DFT-r2SCAN predicts that an isolated 0.74 nm thick (10-11) slab of VSi2 in P6_222 (16 atomic layers, symmetric Si termination, as-cut d12 = 0.60 Å to the subsurface Si layer, T = 300 K, I ∥ [1-210]) (remark: not checked against measurements; magnetic here, unlike the bulk, perhaps spuriously; functionals differ widely on its moments) has a ballistic conductance divided by width (Gb/W) of 2.12 G₀/nm, an area-normalized ballistic conductance of 0.222 ×10¹⁵ S/m², a bulk-normalized ballistic conductance per area of 0.543, a CRTA conductivity divided by the bulk value at identical τ of 0.409 and a ratio of majority-spin to total ballistic conductance of 32 %.

PBEsol + non-self-consistent spin-orbit coupling on rescaled r2SCAN geometries predicts that an isolated 1.6 nm thick (110) slab of Ta2Si in I4/mcm (atomic layers: 15, termination: Ta on Si (both faces), unrelaxed first interlayer spacing: 0.75 Å, temperature: 300 K, current direction: [001]) (remark: not checked against measurements) has a width-normalized ballistic conductance at ΔEF = -0.2 eV of 9.76 G₀/nm, a width-normalized ballistic conductance at ΔEF = -0.1 eV of 10.5 G₀/nm, a width-normalized ballistic conductance at ΔEF = +0.1 eV of 9.46 G₀/nm and a width-normalized ballistic conductance at ΔEF = +0.2 eV of 7.35 G₀/nm.

DFT-r2SCAN gives an isolated 0.75 nm thick (101) slab of CuAl2 in I4/mcm (12 atomic planes, both sides ending in Al 0.34 Å above the adjacent Cu plane as cut, ordered Cl overlayer adsorbed on the upper side at 4.3 atoms nm⁻², current in the [1-1-1] direction at 300 K) (remark: not checked against measurements) a ballistic conductance divided by width (Gb/W) of 5.48 G₀/nm, an area-normalized ballistic conductance of 0.567 ×10¹⁵ S/m², a bulk-normalized ballistic conductance per area of 0.593, a CRTA conductivity divided by the bulk value at identical τ of 0.287 and a ballistic conductance normalized to the clean-film value in the same crystallographic direction of 0.879.

PBEsol + non-self-consistent spin-orbit coupling on rescaled r2SCAN geometries predicts that an isolated 0.65 nm thick (0001) slab of Os in P6_3/mmc (3 atomic layers thick, top surface covered by an ordered hydrogen overlayer at 7.7 atoms nm⁻², T = 300 K, current ∥ [11-20]) (remark: not checked against measurements) has a width-normalized ballistic conductance at ΔEF = -0.2 eV of 8.57 G₀/nm, a width-normalized ballistic conductance at ΔEF = -0.1 eV of 8.84 G₀/nm, a width-normalized ballistic conductance at ΔEF = +0.1 eV of 10.0 G₀/nm and a width-normalized ballistic conductance at ΔEF = +0.2 eV of 10.6 G₀/nm.

PBEsol on rescaled r2SCAN geometries gives a free-standing 1.1 nm thick (0001) film of NbSi2 in P6222 (5 atomic layers, 300 K, current along [11-20]) (remark: not checked against measurements) a ballistic conductance divided by width (Gb/W) of 8.18 G₀/nm, an area-normalized ballistic conductance of 0.579 ×10¹⁵ S/m², a bulk-normalized ballistic conductance per area of 1.61 and a CRTA conductivity divided by the bulk value at identical τ of 1.10.

RPBE on rescaled r2SCAN geometries gives an isolated 0.39 nm thick (010) slab of Cu3Al in Pmmn (3-layer slab with symmetric mixed Al/Cu termination, a shorter than b, T = 300 K, transport along [100]) (remark: not checked against measurements) a width-normalized ballistic conductance at ΔEF = -0.2 eV of 6.46 G₀/nm, a width-normalized ballistic conductance at ΔEF = -0.1 eV of 6.60 G₀/nm, a width-normalized ballistic conductance at ΔEF = +0.1 eV of 5.47 G₀/nm and a width-normalized ballistic conductance at ΔEF = +0.2 eV of 4.91 G₀/nm.

r2SCAN on rescaled PBEsol geometries gives an isolated 1.13 nm thick (111) slab of Pt in Fm-3m (5 atomic layers thick, top surface covered by an ordered hydrogen overlayer at 7.5 atoms nm⁻², T = 300 K, current ∥ [10-1]) (remark: not checked against measurements) a ballistic conductance divided by width (Gb/W) of 23.8 G₀/nm, an area-normalized ballistic conductance of 1.62 ×10¹⁵ S/m², a bulk-normalized ballistic conductance per area of 0.797, a CRTA conductivity divided by the bulk value at identical τ of 0.523 and a ballistic conductance normalized to the clean-film value in the same crystallographic direction of 0.868.

RPBE on rescaled r2SCAN geometries gives an isolated 0.51 nm thick (100) slab of ScAl in Pm-3m (3-atomic-layer slab, Al termination on both surfaces, 300 K, current ∥ [010]) (remark: not checked against measurements) a width-normalized ballistic conductance at ΔEF = -0.2 eV of 5.79 G₀/nm, a width-normalized ballistic conductance at ΔEF = -0.1 eV of 5.15 G₀/nm, a width-normalized ballistic conductance at ΔEF = +0.1 eV of 3.82 G₀/nm and a width-normalized ballistic conductance at ΔEF = +0.2 eV of 3.26 G₀/nm.

PBEsol on rescaled r2SCAN geometries gives a free-standing 1.17 nm thick (010) film of NiSi in Pnma (7 atomic layers, with 3.5 Cl atoms/nm² adsorbed in an ordered layer on the top face, 300 K, current along [100]) (remark: not checked against measurements) a width-normalized ballistic conductance at ΔEF = -0.2 eV of 7.31 G₀/nm, a width-normalized ballistic conductance at ΔEF = -0.1 eV of 7.70 G₀/nm, a width-normalized ballistic conductance at ΔEF = +0.1 eV of 8.90 G₀/nm and a width-normalized ballistic conductance at ΔEF = +0.2 eV of 8.53 G₀/nm.

RPBE on rescaled r2SCAN geometries gives an isolated 5 nm thick (111) slab of Au in Fm-3m (21-monolayer film, J ∥ [1-21], 300 K) (remark: not checked against measurements) a ballistic conductance divided by width (Gb/W) of 52.5 G₀/nm, an area-normalized ballistic conductance of 0.799 ×10¹⁵ S/m², a bulk-normalized ballistic conductance per area of 0.956 and a CRTA conductivity divided by the bulk value at identical τ of 0.948.

DFT-r2SCAN gives an isolated 2.33 nm thick (110) slab of OsAl in Pm-3m (11-monolayer film, J ∥ [001], 300 K) (remark: not checked against measurements) a ballistic conductance divided by width (Gb/W) of 34.8 G₀/nm, an area-normalized ballistic conductance of 1.16 ×10¹⁵ S/m², a bulk-normalized ballistic conductance per area of 0.920 and a CRTA conductivity divided by the bulk value at identical τ of 0.750.

PBEsol on rescaled r2SCAN geometries predicts that an isolated 0.2 nm thick (112) slab of Pt2Si in I4/mmm (1-atomic-layer slab, [1-10] transport direction, 300 K) (remark: not checked against measurements) has a width-normalized ballistic conductance at ΔEF = -0.2 eV of 5.11 G₀/nm, a width-normalized ballistic conductance at ΔEF = -0.1 eV of 3.85 G₀/nm, a width-normalized ballistic conductance at ΔEF = +0.1 eV of 3.11 G₀/nm and a width-normalized ballistic conductance at ΔEF = +0.2 eV of 3.32 G₀/nm.

DFT-r2SCAN predicts that an isolated 1.12 nm thick (110) slab of W in Im-3m (5 atomic layers thick, top surface covered by an ordered oxygen overlayer at 7 atoms nm⁻², T = 300 K, current ∥ [1-1-1]) (remark: not checked against measurements) has a width-normalized ballistic conductance at ΔEF = -0.2 eV of 10.6 G₀/nm, a width-normalized ballistic conductance at ΔEF = -0.1 eV of 11.0 G₀/nm, a width-normalized ballistic conductance at ΔEF = +0.1 eV of 12.3 G₀/nm and a width-normalized ballistic conductance at ΔEF = +0.2 eV of 12.7 G₀/nm.

RPBE on rescaled r2SCAN geometries predicts that an isolated 0.68 nm thick (112) slab of NbAs in I4_1md (asymmetric slab of 6 atomic layers, ordered O adlayer of 3.2 atoms/nm² on the Nb-terminated top surface, T = 300 K, transport along [11-1]) (remark: not checked against measurements; functionals differ widely on its moments; another spin state competes) has a width-normalized ballistic conductance at ΔEF = -0.2 eV of 1.40 G₀/nm, a width-normalized ballistic conductance at ΔEF = -0.1 eV of 2.19 G₀/nm, a width-normalized ballistic conductance at ΔEF = +0.1 eV of 2.19 G₀/nm and a width-normalized ballistic conductance at ΔEF = +0.2 eV of 1.86 G₀/nm.

DFT-r2SCAN predicts that an isolated 1.07 nm thick (100) slab of Cu in Fm-3m (6 atomic layers thick, top surface covered by an ordered nitrogen overlayer at 7.8 atoms nm⁻², T = 300 K, current ∥ [001]) (remark: not checked against measurements; the adsorbed layer is unstable against desorbing as molecules) has a ballistic conductance divided by width (Gb/W) of 9.10 G₀/nm, an area-normalized ballistic conductance of 0.657 ×10¹⁵ S/m², a bulk-normalized ballistic conductance per area of 0.594, a CRTA conductivity divided by the bulk value at identical τ of 0.469 and a ballistic conductance normalized to the clean-film value in the same crystallographic direction of 0.647.